Crystal	Case	Functional	Remark	Binding energy (positive if bound) relative to interstitial H 5.2 Å into the β-Ga2O3 (Fermi level at the VBM of β-Ga2O3) [eV]
N on O's site with added H near the interface of amorphous SiO2 on β-Ga2O3(-201)	at a depth of 3.1 Å inside the β-Ga2O3, measured from interface 1	DFT-HSE06	one site in one model; the passivant doesn't stay bonded at the defect; not checked against measurements	-0.20